The reaction NH2* → NH* + H* (decomposition of an adsorbed fragment; the group's H moves to a surface C atom that is two bonds from its site) at two neighbouring top atoms (C-NH2 and bare C) on 4H-SiC(000-1) with all other sites capped by H (0.98 nm² cell) was studied in r2SCAN+rVV10, where its d(H-C) of the new bond, product equals 1.10 Å.
The reaction N-H* + Ru(dmbd)(CO)3 → N-Ru(CO)3(dmbd·H)* (Ru(dmbd)(CO)3 = tricarbonyl(2,3-dimethylbutadiene)ruthenium) on NH2/NH3-terminated AlN(0001), with NH2 on 3/4 and NH3 on 1/4 of the topmost Al atoms (1.00 nm² cell) was studied in r2SCAN+rVV10 (remark: includes a surface proton's move; the polar slab has an unscreened field), where its d(H–C) of the new bond in the product equals 1.17 Å and its d(Ru–N) of the new bond in the product equals 2.31 Å.
Within r2SCAN+rVV10, the reaction O-H* + hexyne → O-(hexyne·H)* (hexyne = 3-hexyne) on a-TiO2 slab with 4.1 surface OH per nm² (1.46 nm² cell) (remark: one patch of a glass that a learned potential made) is found to have a d(H–C) of the new bond in the product of 1.09 Å and a d(C–O) of the new bond in the product of 1.41 Å.
Within r2SCAN+rVV10, the reaction O-H* + Ru(PhEt)(Et-chd) → O-Ru(PhEt)(Et-chd·H)* (Ru(PhEt)(Et-chd) = (1-ethyl-1,4-cyclohexadiene)(ethylbenzene)ruthenium) on methyl-terminated amorphous SiO2 with residual OH (2.8 Si-CH3 and 1.4 OH per nm²), a model of SiOCH (1.45 nm² cell) (remark: one patch of a glass that a learned potential made; the slab may have a lower form) is found to have a d(H–C) of the new bond in the product of 1.09 Å and a d(Ru–O) of the new bond in the product of 2.07 Å.
Within r2SCAN+rVV10, the reaction O-H* + Ru(PhEt)(Et-chd) → O-Ru(Et-chd)(PhEt·H)* (Ru(PhEt)(Et-chd) = (1-ethyl-1,4-cyclohexadiene)(ethylbenzene)ruthenium) on a-Ta2O5 slab with 4.7 surface OH per nm² (1.27 nm² cell) (remark: one patch of a glass that a learned potential made; the path runs on past a lower product; the slab has a lower form) is found to have a d(H–C) of the new bond in the product of 1.09 Å and a d(Ru–O) of the new bond in the product of 2.37 Å.
The reaction O-H* + Mo(C6H6)2 → O-Mo(C6H6)(C6H6·H)* on β-Si3N4(0001) with 6.0 OH and 6.0 NH per nm² (1.50 nm² cell) was studied in r2SCAN+rVV10 (remark: the slab has a lower form), where its d(H–C) of the new bond in the product equals 1.09 Å and its d(Mo–O) of the new bond in the product equals 2.24 Å.
Within r2SCAN+rVV10, the reaction O-H* + Ru(tmm)(CO)3 → O-Ru(CO)3(tmm·H)* (Ru(tmm)(CO)3 = tricarbonyl(trimethylenemethane)ruthenium) on O-terminated TiN(111) with 1 ML O on the sites of the next N layer and H on 1/3 of the O atoms (0.93 nm² cell) is found to have a d(H–C) of the new bond in the product of 1.09 Å and a d(Ru–O) of the new bond in the product of 2.32 Å.
The reaction Mo(cht)(CO)2* + H2 → MoH(CO)2(cht·H)* on amorphous Al2O3 with 7.2 OH per nm², carrying the product of Mo(cht)(CO)3 → Mo(cht)(CO)2* + CO (1.11 nm² cell) was studied in r2SCAN+rVV10 (remark: one patch of a glass that a learned potential made; the slab has a lower form), where its d(H–C) of the new bond in the product equals 1.24 Å and its d(Mo–H) of the new bond in the product equals 1.71 Å.